Computed values

[TASK] an As vacancy near the interface of HfO2 on GaAs(110), 0.9 Å into the GaAs from interface 1, the upper (110) face of GaAs against HfO2, at a site bonded to 3 Ga + 1 Hf (remark: one site in one model; a metastable level in HSE06; includes a wider rearrangement of the stack; not converged with the cell's size; the same calculation in HSE06 missed its lab check): defect transition level (+1/0) above EV of GaAs = 0.66 eV, defect transition level (0/-1) above EV of GaAs = 0.57 eV